First-principles data

formula  symmetry  theory  calculated band gap E$_{g}$ [eV]
Cs2LiInCl6  P4/mmm  PBE+D3(BJ)  1.1